Compound, Space group, Theory, Remark, Magnetic moment [μB/atom]
SiN2S3O14, P321, rev-vdW-DF2, -, 0.00
CaMgTe2, P-3m1, r2SCAN+rVV10, -, 0.00
Os3Al3Ge2, P4/mmm, DFT (r2SCAN), the magnetic order is undecided, 0.00
Cu2HgO4, I41/amd, r2SCAN+U, -, 0.00
Be2TeSe, Pna21, r2SCAN+rVV10, -, 0.00
Nb2MoGe2, P4/mbm, DFT (r2SCAN), -, 0.00
ZrTe2S, P21/m, r2SCAN+D4, -, 0.00
Mg2PdAgSnSb, Pmm2, r2SCAN+rVV10, -, 0.00
β-PrZnPO, R-3m, DFT (r2SCAN), 4f moments left out, 0.00
ScW2C3, P63/mcm, DFT (r2SCAN), -, 0.00
ScTaCN, R3m, DFT (r2SCAN), -, 0.00
CaPt2B, P6222, r2SCAN+rVV10, -, 0.00